Computed values

With r2SCAN+rVV10, we obtain for P21/c HfO2 with 3.12% of the cations replaced by Ba, charge-balanced by O vacancies at 1.56% site concentration (in-plane cell vectors of the polar phase's (001) plane scaled by +2% biaxial strain, own orientation of lowest energy, one special quasi-random Hf31BaO63 cell) a mean Bader charge of Ba of 1.54 e, a mean Bader charge of Hf of 2.72 e and a mean Bader charge of O of -1.36 e.